Computed values

Compound; Symmetry; Case; Theory; Remark; Result
diamond cubic elemental silicon; -; Au_Si–Ga_Si center, minimum-energy configuration at every charge state; hybrid DFT (HSE06); the spin is unsure; "(+1/0) charge transition level above the VBM at -1.5% hydrostatic volume change 0.212 eV; (+1/0) charge transition level above the VBM at +1.5% hydrostatic volume change 0.206 eV; thermodynamic transition level +1/0 above the valence band edge for -2% biaxial strain on (001), in the most stable defect orientation 0.211 eV; thermodynamic transition level +1/0 above the valence band edge for +2% biaxial strain on (001), in the most stable defect orientation 0.100 eV; CTL (+1/0) from the valence band edge at -1% strain, [110] uniaxial loading, most favourable orientation 0.131 eV; CTL (+1/0) from the valence band edge at +1% strain, [110] uniaxial loading, most favourable orientation 0.207 eV"
gaseous AlMe2(NHMe); -; name: dimethyl(methylamido)aluminium; binary-encounter-Bethe (BEB) theory on Hartree-Fock orbitals with an ωB97M-V threshold; this method missed its lab check; peak electron-impact TICS 14.3 Å²
rutile stannic oxide; P4_2/mnm, no. 136; F_O–In_Sn center, minimum-energy configuration at every charge state; DD-r2SCAN; not checked against measurements; "minimum principal component of the elastic dipole tensor for q = 0 (positive = expansive) 2.7 eV; intermediate principal elastic dipole component, charge 0 (sign convention: positive = expansive) 7.5 eV; largest principal value of the elastic dipole tensor in charge state 0 (positive for lattice expansion) 9.2 eV"
amorphous In-Ga-Zn oxide (In:Ga:Zn = 1:2:1); -; "Ga atom (bonded to 4 O; 2.93 Å from the defect) (the higher in shift of 2 such) at an O vacancy holding one H (charge -1; as H on metal; the missing O was bonded to 2 Ga and 1 Zn; nearest metals Ga at 1.4 Å, Ga at 2.1 Å, Zn at 2.6 Å, Ga at 2.9 Å and Ga at 3.1 Å)"; DFT (r2SCAN); "not checked against measurements; a learned potential made the glass; it may ionize in a larger cell; metals trap two of the electrons, and in HSE06 such forms are almost never as stable as charge +1; without the cell's charged background, about 0.2 eV higher per unit of positive charge; with the core hole its sign may differ"; "Ga 1s binding energy shift without final-state effects, relative to the Ga average in the defect-free film 0.06 eV; initial-state Ga 1s core-level shift (CLS) from the same atom's binding energy in the pristine structure -0.02 eV"
Ir(111) (clean); -; "band of the C-C stretch of CH bonded to two C and Co (the lower in wavenumber of 2 such; one mode per cell) at the reacting site after the step CoCp(CO)2 → Co(C5H5)(CO)* + CO*, supercell cross-section 1.0 nm²"; r2SCAN+rVV10; the product may have lower forms; "⟨d⟩ of the stretching bonds 1.425 Å; bond-projected interatomic force constant in Cartesian coordinates 27.9 eV/Å²"
4H-carborundum; P6_3mc, no. 186; Cl_C–Sc_Si center, 4H polytype, charge -1, spin 1/2, on the hexagonal site of C and the quasi-cubic site of Si, about C1 symmetry, nucleus: Sc with 3 C at 2.06 to 2.14 Å and 1 Cl at 2.33 Å, part of the defect, 3.7 Å from the atom with the most spin; hybrid DFT (HSE06); not checked against measurements; "nuclear quadrupole coupling constant of ⁴⁵Sc -29.8 MHz; asymmetry parameter of the electric-field-gradient (EFG) tensor 0.64"
InAlP2 (P-4m2) with Zn on 3.12% of the Al sites (3.4×10²⁰ cm⁻³); -; ordered alloy, periodic array of neutral dopants, at the undoped r2SCAN lattice, no spin-orbit coupling; DFT (r2SCAN); the same calculation in HSE06 missed its lab check; "hole optical effective mass 0.596 mₑ; unscreened Drude plasma energy 0.887 eV"
the reaction Ru(CO)3* → Ru(CO)2* + CO* on Al/Ru-terminated RuAl(110); -; -; rev-vdW-DF2; -; "TS Ru···C distance (bond cleavage) 2.35 Å; abs(ν_imag) at the TS, rigid slab 191 1/cm; transition-state net Bader charge of the adsorbate -2.04 e; ZPE difference between transition state and initial state -0.01 eV"
carbon adatom on Si-terminated MoSi2(112) (tetragonal) bearing 9.7 preadsorbed CO groups per square nanometre; -; cell cross-section 1.24 nm^2; rev-vdW-DF2; "the surface itself rearranges; an adsorbed state may be short-lived; the layer has a lower arrangement that the search missed; may include a further rebuilding of the surface"; "net Bader charge of the adsorbate -2.44 e; work function change upon adsorption, ΔΦ -0.30 eV; highest harmonic wavenumber of the adsorbate 824 1/cm"
α-cristobalite SiO2(101) with 4.9 single silanols per nm²; -; etch step (*NH)SiF3 + HCl(g) → *NH2 + SiClF3(g) (HCl breaking the last Si-N back bond), 1.63 nm² cell; r2SCAN+rVV10; the reference surface relaxed to a lower form; r(N–H) (newly formed bond, product) 1.02 Å
I-substituted SnO2 (P42/mnm, O-site dopant fraction x = 3.12%, N_I = 1.7×10²¹ cm⁻³); -; periodic array of neutral dopants, undoped r2SCAN lattice, site symmetry m, no SOC; TASK on r2SCAN geometries; "not checked against measurements; the host is distorted throughout the cell; another form is close in energy, and other methods may prefer it"; "Fermi level relative to the conduction band minimum in the rigid-band model of the undoped host with the same number of electrons 1.494 eV; density of states at EF with the host bands unperturbed and EF shifted to give the same electron concentration 2.3e+21 per eV per cm³"
non-crystalline Ga2O3; -; "O atom (bonded to 3 Ga; 3.10 Å from the defect) at an O vacancy holding one H (charge -1; as H on metal; the missing O was bonded to 3 Ga; nearest metals Ga at 1.7 Å, Ga at 1.7 Å, Ga at 2.0 Å, Ga at 3.3 Å and Ga at 3.3 Å)"; DFT (r2SCAN); "not checked against measurements; a learned potential made the glass; metals trap two of the electrons; without the cell's charged background, about 0.2 eV higher per unit of positive charge; with the core hole its sign may differ"; "O 1s binding energy shift without final-state effects, relative to the O average in the defect-free film 0.38 eV; initial-state O 1s core-level shift (CLS) from the same atom's binding energy in the pristine structure -0.12 eV"
the transition state for diffusion of Cl into the Rh(110) surface; -; 1.6 Cl atoms/nm², between its most stable site on the surface and that 2.15 to 4.3 Å deep; rev-vdW-DF2; -; "largest host-lattice atomic displacement u_max 0.84 Å; deformation energy E_def of the host lattice 3.57 eV"
the reaction CH2CH* → CH2* + CH* on Si-terminated HfSi(210) (axes b < c < a); -; -; rev-vdW-DF2; not checked against measurements; energy of reaction with all species adsorbed separately 0.01 eV
amorphous oxide of Ga and Zn in the atomic ratio 1:1; -; "O atom (bonded to 2 Ga and 1 Zn; 3.25 Å from the defect) at interstitial H (charge -1; as a hydroxyl; nearest metals Zn at 2.4 Å, Zn at 2.5 Å, Ga at 2.6 Å, Zn at 2.7 Å and Ga at 2.9 Å)"; DFT (r2SCAN); "not checked against measurements; a learned potential made the glass; metals trap two of the electrons; without the cell's charged background, about 0.2 eV higher per unit of positive charge; with the core hole its sign may differ"; "O 1s binding energy shift without final-state effects, relative to the O average in the defect-free film -0.17 eV; initial-state O 1s core-level shift (CLS) from the same atom's binding energy in the pristine structure -0.02 eV"
gaseous Ga(CH2Ph)Cl2; -; name: (benzyl)dichlorogallium; G0W0@ωB97X-D3(BJ)//ωB97X-D3(BJ); not checked against measurements; binding energy of the occupied level numbered 26 from the HOMO, degenerate sets counted once 27.4 eV
one C atom on free-standing graphene with a divacancy rebuilt as three pentagons and three heptagons; -; at the TS for diffusion through the layer; r2SCAN+rVV10; "bonds of the sheet break open; changing places with one of the sheet's atoms may be far easier"; "absolute height relative to the sheet midplane 0.00 Å; atoms-in-molecules (Bader) charge of the carbon atom -0.52 e; site-projected magnetic moment of C inside its PAW sphere 0.54 μB; shortest distance from the guest C to the sheet's C 1.31 Å; maximum atomic displacement in the sheet 0.47 Å; M_tot (spin) 1 μB"
hydroxylated monoclinic HfO2(-111) surface (2.3 terminal OH/nm², 2.3 bridging OH/nm²); -; "surface Hf atom (bonded to 6 O, and to O of the adsorbate; 1.6 Å below the adsorbate-free surface's top heavy atom) beside intact adsorbed RuCpEt(CO)2, coverage = 0.76/nm2"; HSE06 ΔSCF on r2SCAN+rVV10 geometries; "its lab check passed, but had no case like this; its calibration, in a metal, may not carry over; less sure for a transition metal in a compound"; Hf 4f7/2 core ionization energy (relative to the vacuum level of the surface with no adsorbate, calibrated using one experimental peak) 21.65 eV
(11-20) surface of GaN, otherwise clean; -; "reaction H2O(g) + Cl* → OH* + HCl(g) (exchange with a surface group; the molecule's H atom bonds to the surface group's Cl atom, and the rest of the molecule stays on the surface) at a surface Ga atom, H on an adjacent N atom, 1.14 nm² surface cell"; HSE06-D3(BJ)//r2SCAN+rVV10; not checked against measurements; "E(pre-reaction complex) − E(surface) − E(gas-phase reactant) -1.63 eV; E(separated products) − E(separated reactants) 0.73 eV"
[Ga(C2H3N3)2(OH)(H2O)3]²⁺ in aqueous solution; -; "octahedral, singlet, ligand bound by 2 ring N, protonated at ring N ×2; ligand, in any protonation state: 1,2,4-triazole"; B3LYP-D4/C-PCM with no outer waters; -; "shortest bond length from Ga to the ligand's ring N 2.047 Å; longest bond length from Ga to the ligand's ring N 2.052 Å; Ga–OOH distance 1.857 Å; shortest Ga–O(water) distance 2.076 Å; maximum Ga–O distance to coordinated water 2.097 Å"
NH3-promoted hydrolytic Ge-H bond rupture in the GeH2(SiH3)-H cluster of SiGe in water; -; direct mechanism with no adduct intermediate, 3 additional explicit waters, etchant concentration 1 mol/L; ωB97M-V/SMD//B3LYP-D4; this method missed its lab check; "free energy of the pre-reaction complex with respect to the isolated reactants at 25 °C 30.5 kJ mol⁻¹; transition-state Gibbs energy with respect to the separated reactants at 25 °C (Ge-O bond forming, Ge-H bond breaking, 2 hydrogen transfers) 146.8 kJ mol⁻¹; ΔGPC relative to isolated reactants (T = 25 °C) 28.5 kJ mol⁻¹"
Co(0001) + 1.2 F nm⁻² (terrace); -; etch step *Co + *F → CoF(g) (the Co is an adatom, and takes F from the terrace), 0.84 nm^2 surface supercell; RPBE//r2SCAN+rVV10; "not checked against measurements; its electronic state is in doubt"; reaction energy to the adsorbed product in its lowest form found -0.64 eV
Pt(111) (clean surface); -; "C atom (bonded to 3 H and Si; one of 2 alike) of intact adsorbed SiMe2(NMe2)2, coverage = 0.94/nm2"; r2SCAN+rVV10; -; "C-H bond length (min) 1.09 Å; maximum bond distance r_max(C–H) 1.10 Å; d_C-Si 1.85 Å; vertical position with respect to the top non-H surface atom prior to adsorption 3.3 Å"
Ti-substituted 2H-WS2 (P63/mmc, 4.17% of W replaced, N_Ti = 7.7×10²⁰ cm⁻³); -; layered bulk, neutral dopants in a periodic supercell, undoped r2SCAN+rVV10 lattice parameters, without SOC; r2SCAN on r2SCAN+rVV10 geometries; "not checked against measurements; its carriers just fill a band of the ordered array, and might be free in a random alloy"; "ΔE on doping of the lowest split VBM level -0.739 eV; spectral weight w of the lowest-lying state split from the VB edge 9 %; doping shift ΔEv of the second-lowest-energy component of the split VB edge 0.158 eV; spectral weight of the second-lowest VBM-derived level 89 %"